Computed values

| Formula | Space group | Method | Bulk modulus B [GPa] |
|---|---|---|---|
| DyAlB4 | P6/mmm, hexagonal | r2SCAN meta-GGA | 184 |